First-principles data

Task: estimate the r2SCAN ΔSCF on r2SCAN+rVV10 geometries result for a surface Ge atom (bonded to 3 Ge; 0.8 Å below the surface's top heavy atom; one of 4 alike) of bare Ge(100), with buckled dimers (p(2×2)) (remark: a 3p hole stands in for the 3d one; less sure, as electrons probably drifted into a level that the hole pulls down).
Answer: Ge 3d5/2 photoelectron peak position on a vacuum-referenced binding-energy scale calibrated with one experimental line 33.86 eV, XPS chemical shift of Ge 3d5/2 from the substrate component 0.06 eV and Ge 3d5/2 final-state shift vs. the substrate line -0.25 eV

Task: estimate the PBE0-D3(BJ)//ωB97X-D3(BJ) result for the gas-phase dissociative ionization e⁻ + ScCl3(SMe2) → ScCl2(SMe2)⁺ + Cl + 2 e⁻ (remark: not checked against measurements).
Answer: thermodynamic threshold (T = 0 K) 11.26 eV

Task: estimate the dielectric-dependent range-separated hybrid r2SCAN result for substitutional niobium on the molybdenum sublattice of an unsupported 2H-MoS2 monolayer at 2% tensile biaxial strain (remark: a charge is only barely stable; such values missed their lab check).
Answer: (+1/0) CTL above the VBM 0.03 eV, (+1/0) CTL below the CBM 2.21 eV and (+1/0) transition level referenced to vacuum -6.48 eV

Q: What does transition-state theory with Eckart tunneling on PBE0-D3(BJ)//ωB97X-D3(BJ) give for the protonolysis reaction BCl3(g) + HCOOH(g) → BCl2OCHO(g) + HCl(g) (remark: the same calculation in ωB97M-V missed its lab check on rates; overstated, as the saddle lies below the reactants)?
A: The log10 k_HPL at 100 °C (k in cm³/molecule/s) is -13.0, the log10 k_HPL at 200 °C (k in cm³/molecule/s) is -13.3, the log10 k_HPL at 300 °C (k in cm³/molecule/s) is -13.4 and the log10 k_HPL at 400 °C (k in cm³/molecule/s) is -13.5.

Q: What does B3LYP-D4/C-PCM with 12 explicit outer waters give for the [AgI2(H2O)]⁻ anion in water (trigonal planar, singlet)?
A: The d_avg(Ag–I) is 2.760 Å, the mean bond length ⟨Ag–Ow⟩ is 2.519 Å, the number of hydrogen bonds donated to outer-sphere water molecules is 2 and the number of hydrogen bonds accepted from outer-sphere water molecules is 6.

Task: estimate the r2SCAN result for a titanium substitutional on indium (TiIn) in ZnInGaO4 (space group R3m).
Answer: nearest-neighbor Ti-O distance (charge state +1) 1.97 Å, off-center displacement of Ti (charge state +1) 0.07 Å, nearest-neighbor Ti-O distance (charge state 0) 2.07 Å and off-center displacement of Ti (charge state 0) 0.01 Å

Task: estimate the HSE06 (relaxed in HSE06) result for an interstitial O2 molecule in a-InGaO with In:Ga = 3:1 (at a site beside a void where it rests at charge 0 as a triplet O2 molecule, with O bonded to In at 2.57 Å, and O bonded to In at 2.47 Å) (remark: a learned potential made the glass; not checked against measurements, and a related check on crystals missed; one site in one model).
Answer: correlation energy U 0.22 eV

Task: estimate the r2SCAN+rVV10//rev-vdW-DF2 result for the decomposition of surface-bound Al(C2H5)2 to surface-bound Al(C2H5) and C2H5 on aluminum-terminated Al3Ta(110) (remark: the same calculation in rev-vdW-DF2 missed its lab check; no saddle was found on the path; the top lies below the separated reactants or products).
Answer: activation energy along the proposed path, from the adsorbed reactant 0.09 eV

Q: What does RPBE on r2SCAN geometries give for ruthenium diffusion by exchange with a vacancy in Mo (space group Im-3m) (substituting for Mo, as a complex with a vacant Mo site) (remark: not checked against measurements)?
A: The migration energy for three-dimensional diffusion is 1.12 eV, the highest saddle-point energy for solute jumps, relative to the most stable solute–vacancy pair is 0.96 eV and the binding energy of the solute–vacancy pair (positive values mean binding) is 0.40 eV.

Q: What does optB86b-vdW on r2SCAN geometries give for Ni migration by the vacancy mechanism in Ti2N (space group P42/mnm) (on Ti's site, paired with a vacancy of Ti, rich limits set by the pure elements or spontaneous vacancies, ignoring other compounds) (remark: the same calculation in r2SCAN missed its lab check; diffusion in real samples may be far faster)?
A: The activation energy of diffusion with equilibrium vacancies, Ti-rich is 5.68 eV and the activation energy of diffusion with equilibrium vacancies, N-rich is 3.51 eV.

Task: estimate the PBEsol on rescaled r2SCAN geometries result for an unsupported Ø 0.48 nm nanowire with [110] axial orientation, made of Au (space group Fm-3m) (3 atoms in one repeat length) (remark: not checked against measurements).
Answer: energy per atom relative to the bulk crystal at 0 K 1.266 eV atom⁻¹ and (E − E_bulk)/A at 0 K (A the nominal surface area) 1.41 J/m2

Q: What does PBE0-D3(BJ)//ωB97X-D3(BJ) give for gaseous BOCl2 (name: dichlorooxoboron) (remark: not checked against measurements)?
A: The ionization energy (adiabatic, cation rearranged) is 10.73 eV, the vertical electron affinity (VEA) is 3.38 eV, the adiabatic EA is 3.95 eV and the anion VDE is 4.51 eV.

Q: What does PBE0-D4//rev-vdW-DF2 give for the sublimation of 1/4 mol of solid Ir4F20 to give 1 mol of gaseous IrF5 (hypothetical molecular crystal isostructural with its rhodium counterpart, space group P21/c, 2 formula units per primitive cell) (remark: the same calculation in rev-vdW-DF2 missed its lab check on differences between like compounds)?
A: The sublimation energy at 0 K without ZPE is 180.9 kJ mol⁻¹ and the Δ_subH at 298 K is 175.5 kJ mol⁻¹.

Task: estimate the r2SCAN+rVV10 result for the reaction OH* + EtSH → SEt* + H2O (surface group's replacement) on hydroxylated β-Ga2O3(010), with 5.8 terminal OH and 5.8 bridging OH per nm² (1.37 nm² cell).
Answer: d(H–O) at the TS (bond formed) 1.31 Å, d(Ga–S) at the TS (bond formed) 2.52 Å, transition-state interatomic distance of the S–H bond broken in the reaction 1.58 Å, transition-state interatomic distance of the Ga–O bond broken in the reaction 2.02 Å and lower bound on the imaginary frequency of the transition state 877 1/cm

Task: estimate the PBEsol + transition-state theory with r2SCAN vibrations result for an aluminum interstitial (Al_i) in Al3Hf (space group I4/mmm) (D0_22 structure) (remark: the same calculation in r2SCAN missed its lab check on diffusion in compounds).
Answer: lg D of the migrating defect in the [001] direction (c axis), D in cm² s⁻¹, 300 °C -13.4

Task: estimate the PBE0-D3(BJ) result for gaseous GaCl2(NSi2H6) (NSi2H6: disilylamido).
Answer: electric dipole moment 1.34 D, HOMO eigenvalue -8.14 eV, computed ε_LUMO − ε_HOMO 6.51 eV, vibrational zero-point energy 156.0 kJ mol⁻¹, absolute entropy at 298 K (standard state) 436 J/(mol K) and harmonic wavenumber of the strongest infrared band 926 1/cm

Q: What does optB88-vdW//r2SCAN+rVV10 give for the reaction O-[C6H12BO2]* + MoCl5 → O-MoCl4* + [C6H12BO2]Cl at a full inhibitor layer of pinacolborane (bound by HBpin + H* → BC6H12O2* + H2; 2.8 per nm²) on amorphous SiO2 with 4.1 OH per nm² (1.45 nm² cell) (remark: not checked against measurements; one patch of a glass that a learned potential made; the reference layer relaxed to a lower form; the slab has a lower form)?
A: The ΔETS (vs. separated reactants) is 1.22 eV, the activation energy from the adsorbed state is 2.08 eV, the reaction energy with the products still adsorbed, referenced to the separated reactants is 0.55 eV and the reaction energy including product desorption, relative to the separated reactants is 0.75 eV.

Q: What does one-shot HSE06 on r2SCAN+rVV10 orbitals and geometries give for a free-standing (100) film of 6 cation layers cut from non-polar orthorhombic (Pbcn) HfO2 (indexed on a 4.9 × 5.7 × 5.2 Å cell, at +3% biaxial strain, bare) (remark: not checked against measurements; the k-mesh can miss a band edge)?
A: The χ (bulk CBM, two-surface average) is 2.70 eV.

Task: estimate the r2SCAN-D4//ωB97X-D3(BJ) result for gaseous SiHFI2 (name: fluorodiiodosilane).
Answer: adiabatic IP 9.37 eV

Task: estimate the r2SCAN ΔSCF on r2SCAN+rVV10 geometries result for a Mo atom (in ClMoO2; bonded to 2 O and Cl, and to Si of the surface) of the adsorbed product of the step MoO2Cl2 → MoO2Cl* + Cl* on bare Si(100) slab with p(2×2) dimer buckling (areal coverage of 0.85 per square nanometer) (remark: not checked against measurements; the product may have lower forms; less sure, as electrons probably drifted into a level that the hole pulls down; about the mean of a spin-split line; less sure for a transition metal in a compound).
Answer: binding-energy shift ΔEB of the Mo 3d5/2 level from that of Mo bound to 2 O and 2 Cl in gaseous MoO2Cl2 -4.79 eV and final-state contribution to the Mo 3d5/2 core-level shift relative to Mo bonded to 2 O and 2 Cl in gas-phase MoO2Cl2 -3.34 eV

Task: estimate the ωB97M-V/SMD//B3LYP-D4 result for the aqueous cleavage of the Si-O bond of Si(OSiH3)2(SiH3)-OSiH3 (a cluster model of silicon's native oxide) by water (helped by H3PO4) (3 further explicit waters, etchant at 1 mol/L, direct path with no adduct) (remark: this method missed its lab check).
Answer: overall free-energy barrier ΔG‡ (25 °C, largest climb from the reactants or any earlier minimum) 96.8 kJ mol⁻¹, log10 k (Eyring, per bond, k in s⁻¹, 25 °C, 1 M etchant) -4.2 and log k2 (Eyring, per bond, k2 in M⁻¹ s⁻¹, 25 °C, infinite dilution) -4.2

Q: What does DD-RSH-CAM give for a niobium substitutional on silicon (NbSi) in sinoite (Si2ON2) (remark: less sure for a partly filled d or f shell; the host's gap may be too wide; this method missed its lab check)?
A: The (+1/0) CTL above the VBM is 3.98 eV, the (+1/0) CTL below the CBM is 4.13 eV, the (0/-1) CTL above the VBM is 5.58 eV, the (0/-1) CTL below the CBM is 2.53 eV, the (-1/-2) CTL above the VBM is 7.15 eV and the (-1/-2) CTL below the CBM is 0.95 eV.

Task: estimate the optB88-vdW//rev-vdW-DF2 result for COH adsorbed on Si-terminated tetragonal MoSi2(112) (remark: the same calculation in rev-vdW-DF2 missed its lab check).
Answer: formation energy w.r.t. CH4(g) + H2O(g) + H2(g) 1.83 eV

Q: What does ωB97M-V/SMD//B3LYP-D4 give for the fourth transition state in the aqueous cleavage of the Si-N bond of Si(NH2)2F-NHSiH3 (a cluster model of silicon nitride) by water (2 further explicit waters, in pure water, associative path; at this point: H transfer)?
A: The Si–N(leaving group) Wiberg bond index is 0.42, the central Si atomic charge (IAO) is 1.81 e and the charge of the departing N atom in the intrinsic atomic orbital basis is -0.94 e.